First-principles data

ScInGaN3 (#156) by PET-MAD-S 1.6 (machine-learned potential) (remark: without LO-TO splitting) -> highest optical phonon frequency at Γ 649 cm⁻¹